Computed values

1. orthorhombic Bi2O2S(001) surface (Pnnm), 9.5 Å film: LDA ionization potential (IP) 5.0 eV
2. cubic CoFeTaTi(110) surface (F-43m), 6.3 Å film: EAM (force field) surface energy 2.0 J m⁻²
3. La6In2Sb, (10-10) film, about 8 Å thick (on the ordered crystal's own axes), with Zn for the outermost In: PBEsol+SOC calculated bandgap 0.0 eV
4. monoclinic C2HfMoN2TaZr (C2/m): GGA-PBEsol calculated bandgap 0.0 eV
5. NaMgLaWO6 (C2/m), Sr substituting for Na, 1 in 4: DD-RSH-CAM calculated occupied-unoccupied gap 0.000 eV, total spin magnetic moment of the cell 1 μ_B, highest spin magnetic moment among all atomic sites 0.229 μ_B
6. orthorhombic Al2Ca2O5 (Ima2), silver atom occupying a calcium lattice site (AgCa), 1 in 8: HSE calculated largest eigenvalue gap in the neighborhood of the Fermi level 3.363 eV, calculated occupied-unoccupied gap 1.627 eV, total spin magnetic moment of the cell 1 μ_B, highest spin magnetic moment among all atomic sites 0.426 μ_B
7. monoclinic BiLuO4(010) surface (C2/c), 10.9 Å film: HSE mean nearest-neighbor separation 2.036 Å, vertical distance between the film's topmost and bottommost nuclei 10.32 Å, shortest interatomic distance 1.986 Å
8. Cd7HgSe7Te (P3m1): GGA-PBEsol G_H 14.21 GPa, Hill-averaged Young's modulus 38.94 GPa, elastic tensor component C11 69.82 GPa, elastic tensor component C12 43.23 GPa, elastic tensor component C13 35.88 GPa